According to DFT-HSE06, Ta5Sb (Cmmm, #65) (remark: doubtful: it includes the strain energy of another functional's geometry) has an E − E(P2/m) of 1.50 meV atom⁻¹.
According to LAK, SnSTe (P21/m) (remark: doubtful: it includes the strain energy of another functional's geometry) has an E − E(P2/m) of 13.50 meV atom⁻¹.
At the MEAM (force field) level, Fe3Mn (P-6m2, #187) shows an E − E(P2/m) of 19.83 meV atom⁻¹.
At the RPA@r²SCAN level, CoAsO4 (C2/m, #12) shows an E − E(P2/m) of -1.24 meV atom⁻¹.